First-principles data

crystal	space group	method	Debye temperature from elastic constants [K]
PtAuZn	I4mm	PBEsol	226.7
Zr3Co4Ge4	Immm	PBEsol	458.9